{"compound": "TaWSi4", "space_group": "Cmmm, No. 65", "system": "-0.75% uniaxial strain parallel to [001]", "method": "r²SCAN", "remark": "without LO-TO splitting", "highest optical phonon frequency at Γ [cm^-1]": 407}
{"compound": "paraelectric hexagonal YGaO3", "method": "PBEsol", "remark": "without LO-TO splitting", "highest optical phonon frequency at Γ [cm^-1]": 730}